GaInIr (Pnma, orthorhombic); r²SCAN; average Bader volume of Ir 22.0 Å³; average Bader volume of In 16.4 Å³; average Bader volume of Ga 13.0 Å³
C20H28AuS6 (P-1, triclinic); r2SCAN+rVV10; ε′(633 nm) 3.9; optical dielectric constant (imaginary part, 633 nm) 0.06